Cd$_{2}$Ga$_{2}$Sn$_{3}$ [P1]; GGA-PBEsol; electronic density of states near the Fermi level (within about 0.4 eV) 0.437 states/eV per atom; total energy with respect to the P$\bar{1}$ configuration with 50% unlike-atom pairs 2.378 meV atom⁻¹
SnPt3S4Se4 [P3m1], at 1 GPa; GGA-PBEsol; electronic density of states near the Fermi level (within about 0.4 eV) 0.165 states/eV per atom
Ge5Se6 [R-3m]; r2SCAN+rVV10; electronic density of states near the Fermi level (within about 0.4 eV) 0.387 states/eV per atom
Ti3TaSe8 [P-3m1]; BEEF-vdW; electronic density of states near the Fermi level (within about 0.4 eV) 0.427 states/eV per atom